Relaxed structures from a DFT study of a vacancy of O in Al2O3 (C2/m)

They can include metastable forms and reference structures, such as a clean host or a free molecule. Learned potentials proposed many of the starting structures, and made any amorphous part.

A periodic cell (Al76O113), relaxed in HSE06:
189
Lattice="1.3533 11.64 -5.4554 -10.4556 5.82 -5.4297 3.1978 7.275 10.8979" pbc="T T T"
Al -8.441 17.408 -9.276
O -8.051 11.643 -7.567
O -8.051 14.546 -7.567
O -8.041 17.451 -7.567
Al -5.214 13.094 -7.053
Al -5.216 16.003 -7.054
O -4.279 11.637 -6.763
O -4.277 14.55 -6.765
Al -8.347 10.192 -6.438
Al -8.337 13.094 -6.433
Al -2.436 14.549 -6.442
Al -8.343 15.997 -6.439
O -6.514 10.187 -5.806
O -0.604 11.629 -5.819
O -6.506 13.094 -5.805
O -6.509 16.003 -5.807
O -6.511 18.914 -5.807
O -8.502 8.726 -5.067
O -2.587 10.171 -5.075
O -8.498 11.639 -5.063
O -2.589 13.088 -5.077
O -8.496 14.549 -5.063
O -2.59 16.003 -5.079
Al -0.744 10.177 -4.457
Al -0.754 13.085 -4.453
Al -6.673 5.816 -4.444
Al -6.674 8.731 -4.444
Al -6.666 11.64 -4.443
Al -6.663 14.55 -4.444
Al -6.664 17.46 -4.444
Al -6.664 20.372 -4.445
O -4.831 8.736 -4.12
O 1.087 10.123 -4.137
O -4.82 11.64 -4.119
O 1.087 13.063 -4.131
O -4.819 14.552 -4.12
O -4.82 17.463 -4.122
Al -3.915 7.276 -3.826
Al -3.887 10.186 -3.832
Al -3.885 13.096 -3.83
Al -3.885 16.008 -3.83
O -6.968 4.366 -3.304
O -6.971 7.274 -3.306
O -1.031 8.701 -3.324
O -6.975 10.185 -3.305
O -1.061 11.625 -3.319
O -6.969 13.095 -3.306
O -1.063 14.542 -3.319
O -6.971 16.006 -3.308
O -6.968 18.92 -3.303
O -6.967 21.826 -3.303
O -3.477 4.367 -2.126
O -3.485 7.275 -2.127
O -3.479 10.182 -2.126
O -3.483 13.096 -2.123
O -3.486 16.009 -2.123
O -3.492 18.921 -2.125
Al -0.66 5.824 -1.605
Al -6.572 7.273 -1.599
Al -0.659 8.728 -1.604
Al -6.571 10.183 -1.6
Al -0.667 11.64 -1.609
Al -6.569 13.093 -1.6
Al -0.666 14.55 -1.61
Al -6.569 16.003 -1.602
Al -0.665 17.461 -1.61
Al -6.568 18.915 -1.597
Al -6.569 21.826 -1.597
O 0.263 4.366 -1.32
O -5.633 5.819 -1.311
O 0.272 7.276 -1.32
O -5.635 8.728 -1.311
O 0.265 10.186 -1.319
O -5.634 11.637 -1.313
O 0.267 13.094 -1.321
O -5.635 14.549 -1.312
O 0.27 16.005 -1.322
O -5.64 17.459 -1.314
O -5.647 20.371 -1.264
Al -3.792 5.819 -0.985
Al -3.793 8.73 -0.985
Al -3.793 11.641 -0.987
Al 2.111 13.088 -1.004
Al -3.793 14.555 -0.986
Al -3.796 17.468 -0.979
Al -3.787 20.372 -0.976
O -1.958 2.905 -0.362
O -1.958 5.82 -0.365
O -1.958 8.728 -0.365
O -7.863 10.185 -0.35
O -1.961 11.64 -0.363
O -7.861 13.099 -0.351
O -1.959 14.552 -0.363
O -1.957 17.461 -0.364
O -3.945 7.275 0.376
O -3.947 10.184 0.375
O 1.959 11.641 0.364
O -3.948 13.099 0.376
O 1.959 14.55 0.365
O -3.947 16.013 0.374
O -3.947 18.916 0.369
O -3.949 21.825 0.369
Al -2.11 4.36 1.002
Al -2.111 7.273 1.003
Al -2.113 10.184 1.001
Al -8.015 11.645 1.013
Al -2.115 13.096 1
Al -2.114 16.008 0.998
Al -2.122 18.915 1.002
O -0.268 4.352 1.325
O -0.268 7.269 1.324
O -6.176 8.736 1.337
O -0.269 10.182 1.326
O -6.173 11.654 1.333
O -0.271 13.093 1.325
O -6.169 14.582 1.336
O -0.269 16.004 1.323
O -6.169 17.521 1.33
O -0.27 18.915 1.323
Al 0.661 2.887 1.61
Al 0.666 5.81 1.613
Al -5.241 7.28 1.624
Al 0.668 8.726 1.612
Al -5.241 10.195 1.623
Al 0.666 11.637 1.61
Al -5.242 13.117 1.624
Al 0.664 14.549 1.61
Al -5.241 16.057 1.622
Al 0.664 17.461 1.61
Al -5.292 19.058 1.611
Al -5.292 21.682 1.611
O -2.418 5.817 2.137
O -2.418 8.729 2.137
O -2.423 11.639 2.135
O -2.422 14.551 2.134
O -2.415 17.458 2.136
O -2.414 20.369 2.139
O 1.064 2.904 3.319
O 1.067 5.818 3.321
O 1.069 8.731 3.32
O -4.847 10.184 3.33
O 1.069 11.643 3.32
O -4.844 13.098 3.333
O 1.057 14.55 3.322
O -4.843 16.012 3.331
O 1.069 17.457 3.32
O 1.071 20.369 3.319
Al -2.016 8.731 3.846
Al -2.027 11.638 3.844
Al -2.029 14.55 3.841
Al -2.026 17.462 3.843
O -1.08 7.275 4.132
O -1.081 10.188 4.132
O -6.996 11.643 4.142
O -1.093 13.095 4.13
O -6.993 14.553 4.144
O -1.092 16.005 4.132
Al 0.742 13.091 4.448
Al 0.742 16.009 4.448
Al 0.759 4.362 4.454
Al 0.761 7.275 4.456
Al 0.76 10.185 4.457
Al -5.153 11.636 4.475
Al -5.151 14.553 4.466
Al 0.76 18.915 4.457
O -3.307 8.731 5.092
O 2.595 10.196 5.078
O -3.315 11.64 5.091
O 2.593 13.119 5.086
O -3.317 14.551 5.091
O 2.592 15.981 5.086
O 0.608 5.822 5.821
O 0.608 8.737 5.82
O 0.611 11.655 5.822
O -5.303 13.088 5.83
O 0.579 14.55 5.821
Al 2.445 8.74 6.442
Al 2.455 11.648 6.44
Al 2.366 14.55 6.418
Al -3.477 10.185 6.458
O -1.624 10.186 6.777
O -1.631 13.091 6.776
Al -0.69 8.73 7.066
Al -0.691 11.639 7.065
O 2.134 7.284 7.576
O 2.137 10.201 7.577
O 2.167 13.124 7.573
Al 2.531 7.279 9.284
Al 2.53 10.187 9.286

A periodic cell (Al76O113, charge +1, net moment 1 μB), relaxed in HSE06:
189
Lattice="1.3533 11.64 -5.4554 -10.4556 5.82 -5.4297 3.1978 7.275 10.8979" pbc="T T T"
Al -8.837 17.458 -10.278
Al -8.413 14.6 -9.25
O -8.04 11.63 -7.564
O -8.029 14.557 -7.544
Al -5.233 13.097 -7.062
Al -5.219 16.001 -7.061
O -4.293 11.641 -6.774
O -4.28 14.542 -6.776
Al -8.352 10.176 -6.425
Al -8.344 13.078 -6.429
Al -2.437 14.555 -6.449
Al -8.361 15.957 -6.358
O -6.519 10.169 -5.812
O -0.517 11.64 -5.77
O -6.516 13.09 -5.807
O -6.517 16.012 -5.813
O -6.518 18.9 -5.807
O -8.503 8.694 -5.078
O -2.597 10.198 -5.08
O -8.502 11.626 -5.067
O -2.6 13.076 -5.085
O -8.5 14.543 -5.051
O -2.591 15.998 -5.083
Al -6.674 5.816 -4.431
Al -6.666 8.719 -4.446
Al -0.815 10.152 -4.403
Al -6.672 11.63 -4.446
Al -0.817 13.124 -4.408
Al -6.658 14.542 -4.436
Al -6.651 17.462 -4.438
Al -6.655 20.381 -4.416
O -4.823 8.72 -4.124
O 1.034 10.186 -4.113
O -4.83 11.631 -4.129
O 1.032 13.089 -4.114
O -4.819 14.55 -4.129
O -4.815 17.46 -4.121
Al -3.884 7.268 -3.828
Al -3.901 10.178 -3.828
Al -3.901 13.088 -3.833
Al -3.88 16.004 -3.833
O -6.981 4.366 -3.313
O -6.984 7.264 -3.311
O -1.094 8.712 -3.295
O -6.979 10.173 -3.311
O -1.115 11.638 -3.309
O -6.967 13.088 -3.315
O -1.099 14.561 -3.299
O -6.966 16.004 -3.311
O -6.963 18.921 -3.301
O -6.941 21.859 -3.282
O -3.477 4.36 -2.126
O -3.483 7.267 -2.121
O -3.488 10.176 -2.127
O -3.488 13.094 -2.133
O -3.484 16.008 -2.125
O -3.488 18.924 -2.122
Al -0.66 2.885 -1.581
Al -0.663 5.808 -1.601
Al -6.575 7.266 -1.603
Al -0.665 8.719 -1.596
Al -6.568 10.177 -1.605
Al -0.65 11.637 -1.618
Al -6.559 13.091 -1.614
Al -0.665 14.551 -1.601
Al -6.563 16.009 -1.605
Al -0.666 17.46 -1.607
Al -6.565 18.925 -1.591
Al -6.562 21.85 -1.565
O 0.266 4.344 -1.309
O -5.636 5.813 -1.313
O 0.272 7.266 -1.314
O -5.639 8.72 -1.313
O 0.284 10.182 -1.333
O -5.633 11.633 -1.314
O 0.286 13.092 -1.331
O -5.633 14.55 -1.314
O 0.27 16.002 -1.315
O -5.634 17.465 -1.311
O -5.638 20.389 -1.299
Al -3.791 5.815 -0.985
Al -3.793 8.722 -0.988
Al -3.782 11.636 -0.998
Al -3.787 14.551 -0.997
Al -3.792 17.464 -0.99
Al -3.797 20.373 -0.981
Al 2.096 13.136 -0.922
O -1.966 2.898 -0.351
O -1.954 5.81 -0.355
O -1.957 8.728 -0.357
O -1.947 11.638 -0.371
O -7.861 13.093 -0.384
O -1.954 14.55 -0.36
O -1.959 17.464 -0.36
O -7.861 10.181 -0.347
O -3.943 7.272 0.378
O -3.943 10.187 0.372
O 1.955 11.64 0.374
O -3.935 13.094 0.357
O 1.964 14.558 0.39
O -3.945 16.003 0.372
O -3.948 18.924 0.374
O -3.95 21.857 0.362
Al -2.105 4.365 1.007
Al -2.113 7.272 1.006
Al -2.11 10.184 0.998
Al -8.012 11.627 0.957
Al -2.107 13.095 0.996
Al -2.112 16.008 1.001
Al -2.115 18.915 0.999
O -0.259 4.321 1.341
O -0.27 7.259 1.327
O -6.173 8.729 1.331
O -0.265 10.18 1.32
O -6.182 11.647 1.331
O -0.263 13.098 1.322
O -6.181 14.548 1.331
O -0.265 16.015 1.338
O -6.172 17.473 1.334
O -0.267 18.918 1.333
O -6.159 20.406 1.355
Al 0.687 2.854 1.637
Al 0.658 5.793 1.609
Al -5.235 7.275 1.625
Al 0.655 8.717 1.621
Al -5.243 10.188 1.604
Al 0.658 11.637 1.629
Al -5.232 13.098 1.582
Al 0.659 14.556 1.629
Al -5.247 16.012 1.603
Al 0.677 17.467 1.615
Al -5.239 18.935 1.625
O -2.417 5.815 2.141
O -2.42 8.732 2.139
O -2.408 11.641 2.134
O -2.409 14.552 2.139
O -2.431 17.46 2.135
O -2.435 20.373 2.13
O 1.072 2.895 3.345
O 1.066 5.813 3.314
O 1.069 8.732 3.319
O -4.867 10.194 3.318
O 1.073 11.642 3.33
O -4.806 13.094 3.276
O 1.081 14.556 3.327
O -4.87 15.995 3.318
O 1.109 17.484 3.329
O 1.103 20.35 3.327
Al -2.018 8.732 3.846
Al -1.992 11.646 3.837
Al -1.986 14.553 3.841
Al -2.03 17.458 3.84
O -1.085 7.276 4.135
O -1.077 10.185 4.133
O -1.06 13.098 4.133
O -1.066 16.019 4.127
O -7.024 11.745 4.226
O -7.024 14.445 4.225
Al 0.757 7.275 4.44
Al -5.072 11.644 4.416
Al -5.073 14.543 4.414
Al 0.754 4.373 4.452
Al 0.758 10.186 4.457
Al 0.776 13.098 4.469
Al 0.77 16.004 4.458
Al 0.72 18.916 4.468
O -3.316 8.742 5.089
O 2.6 10.186 5.08
O -3.292 11.64 5.078
O 2.602 13.102 5.091
O -3.291 14.55 5.076
O 2.589 16.015 5.096
O -5.282 13.094 5.722
O 0.603 5.81 5.806
O 0.605 8.741 5.807
O 0.617 11.635 5.833
O 0.612 14.551 5.825
Al 2.444 8.747 6.386
Al -3.464 10.184 6.451
Al 2.445 11.638 6.46
Al 2.451 14.544 6.457
O -1.621 10.18 6.788
O -1.627 13.091 6.777
Al -0.677 8.73 7.068
Al -0.689 11.639 7.067
O 2.085 7.276 7.474
O 2.163 10.155 7.6
O 2.143 13.09 7.589
Al 2.397 7.275 9.135

A periodic cell (Al76O113, charge +2), relaxed in HSE06:
189
Lattice="1.3533 11.64 -5.4554 -10.4556 5.82 -5.4297 3.1978 7.275 10.8979" pbc="T T T"
Al -8.876 17.455 -10.388
Al -8.41 14.609 -9.239
O -8.034 11.613 -7.566
O -8.049 14.556 -7.515
Al -5.234 13.097 -7.058
Al -5.206 15.995 -7.069
O -4.297 11.643 -6.769
O -4.278 14.54 -6.769
Al -8.351 10.158 -6.422
Al -8.34 13.027 -6.428
Al -2.427 14.555 -6.441
Al -8.404 15.807 -6.225
O -6.565 16.04 -5.873
O -6.567 18.866 -5.87
O -6.519 10.164 -5.803
O -6.519 13.094 -5.799
O -0.49 11.642 -5.746
O -8.503 8.689 -5.073
O -2.589 10.204 -5.069
O -8.497 11.616 -5.065
O -2.592 13.073 -5.078
O -2.584 15.994 -5.08
O -8.504 14.494 -4.988
Al -6.632 17.463 -4.475
Al -6.677 5.815 -4.438
Al -6.667 8.713 -4.441
Al -0.8 10.156 -4.384
Al -6.668 11.611 -4.435
Al -0.801 13.121 -4.396
Al -6.644 14.504 -4.402
Al -6.644 20.427 -4.371
O -4.827 8.717 -4.112
O 1.06 10.214 -4.089
O -4.828 11.628 -4.125
O 1.059 13.059 -4.093
O -4.818 14.552 -4.133
O -4.813 17.461 -4.141
Al -3.881 7.267 -3.821
Al -3.898 10.175 -3.821
Al -3.897 13.085 -3.831
Al -3.873 16.006 -3.833
O -7.007 4.373 -3.308
O -7.008 7.254 -3.305
O -1.081 8.718 -3.283
O -6.984 10.162 -3.298
O -1.111 11.64 -3.293
O -6.956 13.068 -3.299
O -1.086 14.556 -3.293
O -6.972 16.012 -3.343
O -6.969 18.918 -3.331
O -6.932 21.885 -3.261
O -3.471 4.358 -2.122
O -3.48 7.267 -2.114
O -3.485 10.176 -2.12
O -3.488 13.095 -2.13
O -3.482 16.011 -2.127
O -3.487 18.926 -2.125
Al -0.656 2.884 -1.579
Al -0.662 5.805 -1.597
Al -6.562 7.268 -1.609
Al -0.653 8.718 -1.591
Al -6.564 10.175 -1.595
Al -0.647 11.639 -1.61
Al -6.55 13.088 -1.599
Al -0.656 14.554 -1.6
Al -6.57 16.014 -1.621
Al -0.667 17.464 -1.6
Al -6.573 18.925 -1.605
Al -6.555 21.86 -1.542
O 0.269 4.342 -1.303
O -5.634 5.811 -1.308
O 0.28 7.263 -1.302
O -5.638 8.718 -1.3
O 0.326 10.192 -1.346
O -5.628 11.628 -1.302
O 0.327 13.085 -1.344
O -5.634 14.558 -1.327
O 0.275 16.007 -1.302
O -5.637 17.468 -1.332
O -5.643 20.388 -1.309
Al -3.783 5.813 -0.983
Al -3.784 8.723 -0.984
Al -3.778 11.637 -0.995
Al -3.785 14.555 -0.997
Al -3.793 17.467 -0.991
Al -3.799 20.373 -0.979
Al 2.054 13.29 -0.787
O -1.943 8.737 -0.354
O -1.933 11.64 -0.367
O -7.859 13.096 -0.382
O -1.942 14.545 -0.36
O -1.96 17.467 -0.356
O -1.956 2.894 -0.341
O -1.95 5.808 -0.349
O -7.864 10.18 -0.336
O 1.935 11.64 0.251
O -3.935 7.277 0.382
O -3.935 10.189 0.379
O -3.929 13.096 0.359
O -3.942 16 0.37
O -3.949 18.926 0.369
O -3.955 21.86 0.364
O 1.961 14.609 0.455
Al -2.098 4.363 1.012
Al -2.114 7.266 1.014
Al -2.105 10.185 1.002
Al -8.004 11.645 0.957
Al -2.103 13.102 0.997
Al -2.115 16.019 1.004
Al -2.117 18.92 1.004
O -0.277 7.245 1.335
O -6.175 8.73 1.328
O -0.243 10.179 1.303
O -6.179 11.651 1.334
O -0.239 13.108 1.305
O -6.179 14.547 1.327
O -6.166 17.473 1.328
O -0.268 18.93 1.343
O -0.252 4.311 1.354
O -0.271 16.039 1.351
O -6.151 20.412 1.364
Al 0.689 2.841 1.647
Al 0.661 5.785 1.611
Al -5.229 7.276 1.624
Al -5.239 10.192 1.606
Al 0.668 11.641 1.612
Al -5.227 13.101 1.583
Al -5.245 16.011 1.602
Al 0.68 17.485 1.628
Al -5.236 18.934 1.621
Al 0.625 8.699 1.662
Al 0.63 14.583 1.674
O -2.417 5.81 2.147
O -2.402 8.735 2.144
O -2.387 11.646 2.133
O -2.389 14.556 2.141
O -2.439 17.466 2.14
O -2.446 20.38 2.136
O 1.073 5.83 3.315
O 1.072 8.739 3.336
O -4.873 10.197 3.321
O 1.088 11.65 3.312
O -4.796 13.092 3.275
O 1.09 14.569 3.35
O -4.872 15.985 3.319
O 1.125 17.496 3.342
O 1.116 20.347 3.337
O 1.053 2.898 3.374
Al -1.985 11.652 3.841
Al -1.98 14.558 3.849
Al -2.032 17.458 3.843
Al -2.017 8.737 3.856
O -1.084 7.279 4.142
O -1.071 10.19 4.134
O -1.05 13.103 4.134
O -1.06 16.026 4.136
O -7.036 11.771 4.242
O -7.036 14.43 4.231
Al -5.063 11.648 4.42
Al -5.066 14.536 4.417
Al 0.755 4.424 4.453
Al 0.755 7.29 4.455
Al 0.761 10.198 4.462
Al 0.782 13.103 4.478
Al 0.775 16.016 4.481
Al 0.709 18.92 4.481
O -3.318 8.747 5.094
O 2.602 10.193 5.073
O -3.286 11.642 5.083
O 2.606 13.106 5.089
O -3.287 14.549 5.083
O 2.599 16.025 5.116
O -5.288 13.094 5.715
O 0.605 5.822 5.81
O 0.605 8.752 5.813
O 0.62 11.642 5.829
O 0.618 14.557 5.838
Al 2.449 8.759 6.381
Al -3.467 10.186 6.452
Al 2.453 11.642 6.46
Al 2.458 14.548 6.464
O -1.625 10.186 6.799
O -1.631 13.092 6.786
Al -0.674 8.739 7.077
Al -0.685 11.643 7.069
O 2.076 7.287 7.459
O 2.17 10.16 7.601
O 2.151 13.092 7.592
Al 2.36 7.28 9.114

A periodic cell (Al76O113), relaxed in HSE06:
189
Lattice="1.3533 11.64 -5.4554 -10.4556 5.82 -5.4297 3.1978 7.275 10.8979" pbc="T T T"
Al -8.441 14.565 -9.277
Al -8.379 17.46 -9.086
O -8.035 11.636 -7.568
O -8.036 14.537 -7.567
Al -5.216 13.095 -7.055
Al -5.207 16.005 -7.061
O -4.281 11.64 -6.766
O -4.28 14.549 -6.764
Al -8.343 10.179 -6.431
Al -8.345 13.084 -6.431
Al -2.435 14.547 -6.441
Al -8.352 15.987 -6.438
O -6.508 10.186 -5.806
O -0.608 11.64 -5.815
O -6.509 13.097 -5.806
O -6.52 16.021 -5.834
O -6.521 18.899 -5.834
O -8.496 8.733 -5.064
O -2.591 10.184 -5.08
O -8.496 11.64 -5.067
O -2.591 13.098 -5.08
O -8.497 14.552 -5.07
O -2.59 16.006 -5.08
Al -0.745 10.194 -4.453
Al -0.744 13.087 -4.452
Al -6.659 17.46 -4.463
Al -6.672 5.82 -4.447
Al -6.661 8.732 -4.445
Al -6.661 11.638 -4.442
Al -6.665 14.543 -4.444
Al -6.666 20.377 -4.445
O -4.818 8.733 -4.119
O 1.091 10.209 -4.11
O -4.819 11.642 -4.118
O 1.091 13.071 -4.11
O -4.823 14.553 -4.124
O -4.821 17.461 -4.129
Al -3.886 7.275 -3.834
Al -3.88 10.187 -3.831
Al -3.882 13.098 -3.832
Al -3.884 16.006 -3.834
O -6.967 4.363 -3.307
O -6.967 7.277 -3.306
O -1.067 8.732 -3.321
O -6.97 10.186 -3.306
O -1.086 11.64 -3.316
O -6.973 13.095 -3.306
O -1.067 14.549 -3.321
O -6.976 16.01 -3.322
O -6.976 18.911 -3.323
O -6.975 21.825 -3.306
O -3.482 4.363 -2.126
O -3.483 7.276 -2.125
O -3.486 10.187 -2.121
O -3.489 13.098 -2.122
O -3.486 16.006 -2.126
O -3.484 18.915 -2.127
Al -0.666 5.819 -1.616
Al -6.561 7.274 -1.605
Al -0.668 8.727 -1.616
Al -6.571 10.185 -1.598
Al -0.673 11.641 -1.616
Al -6.572 13.096 -1.597
Al -0.669 14.554 -1.615
Al -6.575 16.007 -1.609
Al -0.667 17.462 -1.613
Al -6.575 18.914 -1.611
Al -6.572 21.824 -1.599
O 0.27 4.366 -1.326
O -5.628 5.82 -1.311
O 0.269 7.275 -1.324
O -5.635 8.73 -1.308
O 0.27 10.188 -1.33
O -5.638 11.641 -1.308
O 0.269 13.094 -1.329
O -5.64 14.553 -1.316
O 0.268 16.007 -1.323
O -5.638 17.46 -1.321
O -5.638 20.366 -1.319
Al -3.787 5.819 -0.99
Al -3.792 8.731 -0.987
Al -3.796 11.642 -0.985
Al 2.103 13.113 -1.009
Al -3.797 14.552 -0.986
Al -3.795 17.461 -0.989
Al -3.795 20.372 -0.989
O -1.955 2.91 -0.363
O -1.957 5.82 -0.366
O -1.957 8.732 -0.365
O -1.96 11.641 -0.364
O -1.96 14.55 -0.365
O -1.96 17.46 -0.365
O -7.864 10.183 -0.349
O -7.864 13.095 -0.347
O 1.954 11.64 0.316
O -3.944 7.276 0.375
O -3.947 10.185 0.379
O -3.949 13.096 0.38
O 1.958 14.548 0.36
O -3.948 16.006 0.375
O -3.947 18.915 0.373
O -3.946 21.822 0.377
Al -2.109 4.361 0.998
Al -2.11 7.274 0.999
Al -2.113 10.185 0.999
Al -8.016 11.645 1.02
Al -2.114 13.096 0.999
Al -2.113 16.006 0.998
Al -2.112 18.915 0.998
O -0.267 4.358 1.322
O -0.267 7.271 1.321
O -6.177 8.729 1.332
O -0.265 10.184 1.315
O -6.174 11.641 1.338
O -0.266 13.095 1.315
O -6.173 14.55 1.336
O -0.27 16.006 1.321
O -6.172 17.462 1.332
O -0.269 18.915 1.322
O -6.173 20.377 1.333
Al 0.662 2.894 1.608
Al 0.667 5.814 1.611
Al -5.238 7.276 1.621
Al 0.665 8.727 1.611
Al -5.24 10.186 1.629
Al 0.668 11.64 1.599
Al -5.239 13.096 1.635
Al 0.665 14.552 1.612
Al -5.239 16.005 1.628
Al 0.665 17.461 1.613
Al -5.24 18.92 1.621
O -2.418 5.819 2.134
O -2.416 8.73 2.135
O -2.418 11.64 2.135
O -2.419 14.55 2.135
O -2.42 17.46 2.135
O -2.418 20.369 2.135
O 1.066 2.923 3.318
O 1.068 5.824 3.319
O 1.069 8.731 3.317
O -4.841 10.187 3.336
O 1.07 11.641 3.308
O -4.845 13.094 3.344
O 1.069 14.552 3.317
O -4.839 16 3.336
O 1.067 17.46 3.319
O 1.068 20.37 3.319
Al -2.019 8.731 3.843
Al -2.022 11.641 3.844
Al -2.023 14.551 3.844
Al -2.018 17.46 3.843
O -1.083 7.276 4.131
O -1.083 10.187 4.129
O -1.084 13.095 4.128
O -1.084 16.004 4.131
O -6.991 11.634 4.151
O -6.991 14.556 4.15
Al 0.758 4.375 4.456
Al 0.759 7.279 4.457
Al 0.76 10.188 4.452
Al -5.156 11.646 4.491
Al 0.758 13.096 4.451
Al -5.155 14.543 4.491
Al 0.759 16.008 4.458
Al 0.761 18.915 4.458
O -3.312 8.729 5.09
O 2.592 10.187 5.073
O -3.312 11.638 5.093
O 2.592 13.095 5.072
O -3.311 14.551 5.094
O 2.594 16.005 5.08
O 0.606 5.821 5.82
O 0.607 8.73 5.819
O 0.605 11.641 5.812
O 0.605 14.55 5.816
O -5.303 13.095 5.86
Al 2.44 8.73 6.446
Al 2.441 11.642 6.437
Al 2.441 14.554 6.438
Al -3.465 10.183 6.452
O -1.621 10.184 6.776
O -1.624 13.095 6.777
Al -0.686 8.73 7.067
Al -0.687 11.641 7.064
O 2.136 7.277 7.589
O 2.132 10.188 7.575
O 2.133 13.097 7.574
Al 2.539 7.275 9.303
Al 2.532 10.187 9.284

A periodic cell (Al76O113, charge +1, net moment 1 μB), relaxed in HSE06:
189
Lattice="1.3533 11.64 -5.4554 -10.4556 5.82 -5.4297 3.1978 7.275 10.8979" pbc="T T T"
Al -8.442 17.455 -9.271
Al -8.345 14.567 -9.248
O -8.038 11.657 -7.55
O -8.041 17.454 -7.565
O -8.038 14.536 -7.548
Al -5.211 13.096 -7.054
Al -5.22 16.003 -7.057
O -4.28 11.636 -6.768
O -4.274 14.552 -6.774
Al -8.353 10.18 -6.413
Al -8.337 13.097 -6.39
Al -2.432 14.553 -6.446
Al -8.345 16.015 -6.41
O -6.525 10.192 -5.808
O -0.601 11.619 -5.816
O -6.505 13.097 -5.804
O -6.512 16.003 -5.808
O -6.514 18.913 -5.799
O -8.51 8.73 -5.066
O -2.589 10.158 -5.073
O -8.501 11.644 -5.062
O -2.588 13.083 -5.08
O -8.496 14.552 -5.06
O -2.588 16.005 -5.088
Al -0.743 10.178 -4.464
Al -0.76 13.09 -4.452
Al -6.69 5.811 -4.444
Al -6.688 8.733 -4.44
Al -6.664 11.641 -4.435
Al -6.656 14.553 -4.438
Al -6.66 17.465 -4.437
Al -6.666 20.372 -4.441
O -4.854 8.744 -4.123
O 1.108 10.144 -4.135
O -4.822 11.64 -4.123
O 1.08 13.087 -4.133
O -4.816 14.55 -4.125
O -4.818 17.46 -4.124
Al -3.976 7.272 -3.821
Al -3.896 10.184 -3.835
Al -3.885 13.093 -3.834
Al -3.882 16.005 -3.839
O -6.998 4.348 -3.308
O -6.981 7.27 -3.306
O -0.979 8.678 -3.337
O -6.987 10.187 -3.304
O -1.05 11.617 -3.322
O -6.97 13.097 -3.306
O -1.068 14.545 -3.32
O -6.968 16.009 -3.307
O -6.964 18.924 -3.291
O -6.965 21.818 -3.291
O -3.466 4.371 -2.133
O -3.487 7.273 -2.141
O -3.473 10.175 -2.134
O -3.479 13.09 -2.129
O -3.484 16.004 -2.131
O -3.5 18.919 -2.128
Al -0.652 5.828 -1.603
Al -6.58 7.272 -1.595
Al -0.65 8.726 -1.602
Al -6.576 10.182 -1.598
Al -0.666 11.639 -1.609
Al -6.567 13.092 -1.599
Al -0.667 14.55 -1.611
Al -6.564 16.004 -1.603
Al -0.66 17.461 -1.616
Al -6.571 18.917 -1.586
Al -6.574 21.821 -1.586
O 0.269 4.369 -1.328
O -5.636 5.818 -1.32
O 0.291 7.276 -1.331
O -5.639 8.725 -1.314
O 0.273 10.184 -1.325
O -5.633 11.634 -1.316
O 0.267 13.094 -1.321
O -5.633 14.549 -1.313
O 0.27 16.004 -1.321
O -5.638 17.463 -1.304
O -5.655 20.37 -1.189
Al -3.792 5.82 -0.99
Al -3.794 8.728 -0.991
Al -3.791 11.635 -0.994
Al 2.108 13.096 -0.997
Al -3.791 14.545 -0.994
Al -3.789 17.452 -1.003
Al -3.777 20.369 -0.995
O -1.957 2.907 -0.363
O -1.955 5.826 -0.373
O -1.955 8.724 -0.374
O -1.96 11.636 -0.366
O -1.961 14.553 -0.365
O -1.957 17.467 -0.37
O -7.864 10.182 -0.343
O -7.86 13.1 -0.35
O -3.945 7.274 0.367
O -3.947 10.179 0.367
O 1.958 11.642 0.369
O -3.948 13.095 0.368
O 1.955 14.55 0.371
O -3.947 16.014 0.368
O -3.931 18.929 0.365
O -3.936 21.808 0.366
Al -2.112 4.362 1
Al -2.111 7.274 0.997
Al -2.114 10.184 0.995
Al -8.014 11.64 1.016
Al -2.12 13.095 0.996
Al -2.117 16.007 0.994
Al -2.088 18.917 0.989
O -0.271 4.364 1.323
O -0.267 7.275 1.319
O -6.178 8.73 1.344
O -0.271 10.184 1.323
O -6.174 11.643 1.334
O -0.278 13.094 1.327
O -6.172 14.56 1.332
O -0.276 16.011 1.328
O -6.145 17.501 1.331
O -0.259 18.917 1.325
Al 0.656 2.906 1.618
Al 0.663 5.818 1.62
Al -5.238 7.276 1.615
Al 0.665 8.73 1.617
Al -5.24 10.187 1.615
Al 0.66 11.64 1.609
Al -5.239 13.1 1.616
Al 0.655 14.551 1.609
Al -5.235 16.012 1.62
Al 0.671 17.459 1.609
Al -5.144 18.899 1.647
O -2.42 5.82 2.132
O -2.42 8.729 2.133
O -2.434 11.636 2.131
O -2.435 14.553 2.129
O -2.44 17.473 2.128
O -2.421 20.368 2.133
O 1.065 2.907 3.323
O 1.069 5.819 3.324
O 1.071 8.734 3.322
O -4.857 10.181 3.328
O 1.068 11.644 3.319
O -4.844 13.098 3.326
O 1.042 14.552 3.326
O -4.844 16.015 3.33
O 1.07 17.458 3.321
O 1.079 20.369 3.321
Al -2.004 8.73 3.837
Al -2.036 11.634 3.837
Al -2.045 14.551 3.837
Al -2.04 17.469 3.838
O -1.076 7.275 4.133
O -1.08 10.192 4.133
O -1.11 13.093 4.125
O -6.993 14.551 4.143
O -1.111 16.011 4.122
O -6.998 11.637 4.152
Al 0.717 13.082 4.431
Al 0.716 16.02 4.432
Al 0.759 4.364 4.459
Al 0.767 7.274 4.456
Al 0.763 10.185 4.455
Al -5.152 11.645 4.453
Al -5.154 14.552 4.463
Al 0.76 18.918 4.457
O -3.3 8.731 5.085
O 2.6 10.207 5.079
O -3.325 11.63 5.088
O 2.584 13.139 5.098
O -3.329 14.549 5.092
O 2.583 15.961 5.099
O 0.611 5.819 5.824
O 0.615 8.743 5.82
O 0.613 11.667 5.824
O -5.311 13.086 5.828
O 0.512 14.549 5.815
Al 2.444 8.735 6.442
Al -3.447 10.18 6.448
Al 2.459 11.647 6.432
Al 2.226 14.55 6.393
O -1.616 10.181 6.779
O -1.657 13.073 6.777
Al -0.675 8.73 7.069
Al -0.69 11.639 7.064
O 2.131 7.28 7.577
O 2.149 10.207 7.573
O 2.221 13.147 7.559
Al 2.531 7.276 9.282
Al 2.53 10.188 9.287
